DFT results

second transition state in the aqueous cleavage of the Si-Si bond of SiH2-Si on an edge of a ten-atom cage cut from silicon and capped with H, as on a (100) face (a cluster model of silicon) by NH2O⁻, 3 further explicit waters, etchant at 1 mol/L, associative path; at this point: Si-Si breaks; B3LYP-D4/C-PCM; Si–Si distance to the leaving group 4.322 Å; imaginary frequency magnitude 37 cm^-1